First-principles data

r²SCAN run on Hf₄ZnN₂ (130) (space group Cmcm, #63) finished: Ead of H using r²SCAN = -1.37 eV